Calculated properties

[GGA-PBEsol] Sn9Si3O16 (space group C222), neutral Sn vacancy (site 2 of 3), 28-atom cell: computed maximum gap around the Fermi energy = 1.508 eV, computed gap between the highest occupied and lowest unoccupied levels = 0.000 eV
[r²SCAN] InGa₅As₆ (space group #156), Ge_Ga (site 2 of 5), site fraction 1/20 (remark: doubtful): energy of substitution = 1.46 eV
[GGA-PBEsol] TiSn₃S₈ (space group #166), As_S (next to 2 Sn and 1 Ti), site fraction 1/16 (remark: doubtful): total magnetization of the cell = 0.129 μ_B, maximum spin magnetic moment on a single atom = 0.038 μ_B
[PBE+D3(BJ)] In5GaTe2Se4 (space group Cm): cell volume per atom = 30.3 Å³/atom
[PBE+D3] ordered Ge₀.₅Si₀.₅O₂ (space group #14) (remark: doubtful: it includes the strain energy of another functional's geometry): E_f = -2.18 eV per atom
[GGA-PBEsol] InLiO (space group P4/mmm), (110) surface, 6.4 Å film: density of states N(E) averaged over approximately E_F ± 0.2 eV = 0.179 states/eV per atom
[GGA-PBEsol] Sc₂O₃ (scandium oxide) (space group #160), (112̄0)-oriented surface, 5.1 Å slab: electron affinity = 2.18 eV
[PET-OMat-S (machine-learned potential)] CuPt-type In₀.₅Ga₀.₅P: E_f = -0.29 eV per atom